Hg<sub>3</sub>Zn<sub>3</sub>Se<sub>4</sub>Te<sub>2</sub> (P3m1), -3% [0001] uniaxial strain
functional: r²SCAN
lattice constant a: 4.334 Å
lattice constant c: 20.42 Å
density: 6.845 g/cm³
mean distance to the nearest neighbour: 2.533 Å
shortest distance from Te to its first shell of neighbours: 2.631 Å
longest distance from Te to its first shell of neighbours: 2.784 Å

C4H4O2 (P21)
functional: evGW@r2SCAN
calculated smallest direct gap: 8.011 eV

CsCdCoH<sub>6</sub> (P312), 12 GPa
functional: LDA
mean electron mass: 0.90 m_e

ordered Hg<sub>0.5</sub>Zn<sub>0.5</sub>O (R-3m), -0.8% biaxial strain parallel to (10-10)
functional: r²SCAN
remark: doubtful: a label or description may not fit the structure that was computed
volume: 13.3 Å³/atom